Simulation summary

the reaction Rh(acac)(cod)(g) + 3/4 AlH3(N(CH3)3)(g) → Rh(s) + 3/4 AlH3(g) + CH2CO(g) + 23/4 C2H4(g) + 3/4 HCN(g) + CO(g) (acac: acetylacetonate, cod: 1,5-cyclooctadiene) was studied in RPBE//rev-vdW-DF2 (remark: this method missed its lab check, putting depositions too far uphill), where its reaction energy (electronic) equals 5.80 eV, its free energy of reaction, ΔGr, at 200 °C and a partial pressure of 1 bar for each gas equals -1.12 eV, its free energy of reaction, ΔGr, at 300 °C and a partial pressure of 1 bar for each gas equals -2.40 eV and its free energy of reaction, ΔGr, at 400 °C and a partial pressure of 1 bar for each gas equals -3.66 eV.
Within r2SCAN, a Zn atom (bonded to 4 O; 2.50 Å from the defect) at interstitial H (charge +1; as a hydroxyl; nearest metals Zn at 2.5 Å, Zn at 2.5 Å, In at 2.7 Å, In at 2.9 Å and Zn at 3.1 Å) in amorphous In-Zn oxide (In:Zn = 1:2) (remark: not checked against measurements; a learned potential made the glass; includes a lasting rearrangement of the glass; without the cell's charged background, about 0.2 eV higher per unit of positive charge; with the core hole its sign may differ) is found to have a ΔEB(Zn 1s, initial state) with respect to the pristine-film Zn average of 0.19 eV and an initial-state ΔBE(Zn 1s) vs. the same atom without the defect of 0.28 eV.
Within r2SCAN, an O atom (bonded to 3 In and 1 Zn; 2.95 Å from the defect) at interstitial H (charge -1; as a hydroxyl; nearest metals Zn at 2.5 Å, Ga at 2.7 Å, Ga at 2.8 Å, Zn at 2.8 Å and In at 2.9 Å) in a-InGaZnO4 model prepared by cooling at 3 K/ps (remark: not checked against measurements; a learned potential made the glass; metals trap two of the electrons, and in HSE06 such forms are almost never as stable as charge +1; without the cell's charged background, about 0.2 eV higher per unit of positive charge; with the core hole its sign may differ) is found to have a ΔEB(O 1s, initial state) with respect to the pristine-film O average of -0.50 eV and an initial-state ΔBE(O 1s) vs. the same atom without the defect of -0.11 eV.
H2 on O/Ru(0001) at an O precoverage of 11.8 atoms/nm² (supercell area of 1.02 nm²) was studied in rev-vdW-DF2 (remark: a rough estimate, and no saddle), where its E_barrier for adlayer penetration, from the gas phase equals 0.26 eV.
Within HSE06 on r2SCAN geometries, an O atom (bonded to 3 In and 1 Zn at 1.98 to 2.22 Å) in amorphous In-Ga-Zn oxide (In:Ga:Zn = 10:1:1) (defect-free, quenched sample 3) (remark: such values missed their lab check; a learned potential made the glass; the sign means little, as η is near 1) is found to have a ¹⁷O QCC (C_Q) of -1.34 MHz.
the gas-phase dissociative electron attachment e⁻ + Rh(C4H6) → Rh⁻ + 1,3-C4H6 (ligand: butadiene) was studied in PBE0-D3(BJ)//ωB97X-D3(BJ) (remark: not checked against measurements; an atom's spin-orbit lowering may be too small), where its thermochemical threshold Eth(0 K) equals 1.13 eV.
the aqueous conversion of [AgCl3(H2O)]²⁻ (tetrahedral, singlet) to [AgCl3]²⁻ (trigonal planar, singlet) (reaction balanced with liquid water) was studied in ωB97M-V/SMD//B3LYP-D4 with 12 explicit outer waters and a learned potential's vibrations (remark: not checked against measurements; unsure by about 10 kJ/mol), where its ΔG° at 25 °C equals 25.0 kJ mol⁻¹.
the gas-phase dissociative electron attachment e⁻ + SnCl4(OMe2) → SnCl3(OMe2) + Cl⁻ was studied in ωB97M-V//ωB97X-D3(BJ) (remark: not checked against measurements), where its thermochemical threshold Eth(0 K) equals -0.11 eV.